DFT results

an isolated Bi adatom on monolayer-H-covered diamond(111), one H bonded to each top C atom was studied in r2SCAN+rVV10, where its distance to the closest H atom at the transition state for the easiest surface hop equals 3.05 angstrom, its saddle-point height over the outermost atom of the clean surface, lowest-energy hopping path equals 2.84 angstrom, its atoms-in-molecules (AIM) charge at the saddle point of the minimum-barrier hop equals 0.01 e and its abs(μ_spin) on the adatom (Hirshfeld, easiest-hop saddle) equals 2.79 Bohr magnetons.